DFT results

As2Se3 in C2/m, interstitial Ta by r2SCAN+rVV10 (remark: the guest may have taken a host atom's site) => d<sub>min</sub>(Ta–Se), q = +5 2.51 Å